Formula & Symmetry & System & Theory & ¹⁴N isotropic hyperfine coupling constant [MHz] & Nitrogen-14 anisotropic hyperfine parameter (A∥ − a)/2 [MHz] & C$_{Q}$(¹⁴N) [MHz] & net spin within the atom's Voronoi cell [electrons] \\
\hline
β-Si3N4 & P63/m & Mn on Si's site, charge -1, spin 2, about Cs symmetry, nucleus: N with 2 Si at 1.67 Å and 1 Mn at 1.93 Å, 1.93 Å from the atom with the most spin, mean of 2 alike & DD-PBE0 on HSE06 geometries & 2.26 & 0.78 & 1.08 & 0.077 \\